First-principles data

| Crystal | Symmetry | Case | Functional | Remark | Result |
|---|---|---|---|---|---|
| aqueous half-reaction [MoOF3(H2O)2] + H⁺ + e⁻ ⇌ [MoF3(OH)(H2O)2] | - | - | LC-ωPBE-D3(BJ)/SMD//B3LYP-D4 with no outer waters | the same calculation in ωB97M-V/SMD missed its lab check; the method's mean absolute error on like measurements is 0.44 V | standard half-cell reduction potential versus SHE -0.10 V |
| Cl-for-O substitution in amorphous In-Zn oxide with 5 In to every 1 Zn | - | charge +1, as a chloride ion, with Cl bonded to Zn at 2.34 Å, In at 2.60 Å, In at 2.62 Å, In at 2.83 Å, In at 2.93 Å | r2SCAN meta-GGA | a learned potential made the glass | highest harmonic LVM wavenumber of the defect in a rigid host 300 1/cm; Bader charge q_Bader of that Cl -0.66 e |
| 4H-SiC | P63mc | interstitial Mo, in its lowest form at each charge | DD-r²SCAN | the spin is unsure; not checked against measurements | (2+/+) CTL above the VBM 0.97 eV; pressure coefficient of the (+2/+1) transition level relative to the valence band maximum 1 meV/GPa; pressure coefficient of EC − ε(+2/+1) 2 meV/GPa |
| gaseous AlH2(OMe) | - | name: dihydrido(methoxo)aluminium | CCSD(T)//ωB97X-D3(BJ) | not checked against measurements | vertical ionization energy 10.82 eV; AIE 10.01 eV; adiabatic EA 0.12 eV; first VDE of the corresponding monoanion 0.87 eV |